| compound | symmetry | system | theory | remark | result |
|---|---|---|---|---|---|
| HfZrO4 | Pc, monoclinic | (Ta_Hf–F_O) defect complex, polar orthorhombic phase, Hf and Zr in alternate (001) planes, charge -2, on the O site with 2 Hf at 2.13 to 2.25 Å and 2 Zr at 2.13 to 2.26 Å, atom: Hf with 6 O at 2.05 to 2.21 Å and 1 F at 2.18 Å, 2.2 Å from the defect | HSE06 ΔSCF on r²SCAN geometries | such values missed their lab check, which had only other elements; the frozen core may make Hf's shifts 10 to 20% too large | ΔBE(Hf 4f) vs. defect-free bulk -0.21 eV |
| monoclinic HfO2(001) on amorphous SiO2 | - | Hf atom (bonded to 5 O at 1.96 to 2.17 Å; 6.1 Å from the defect's centre; 1.2 Å into the monoclinic HfO2 from the interface) at an O vacancy with added 2 H (charge +4; 0.5 Å into the amorphous SiO2 from the interface) in a stack | PBEsol ΔSCF on HSE06 geometries | atoms' shifts narrowly missed their lab check; one small model of the interface; atoms move off their sites; the passivant doesn't stay bonded at the defect; a final state kept from drawing electrons into an empty level; the frozen core made Hf's shifts 21% too large in test molecules | Hf 4f core-level shift relative to the mean binding energy inside the defect-free monoclinic HfO2 1.40 eV; initial-state contribution to the Hf 4f core-level shift relative to the average line inside defect-free monoclinic HfO2 1.28 eV; final-state contribution to the Hf 4f core-level shift relative to the average line inside defect-free monoclinic HfO2 0.12 eV |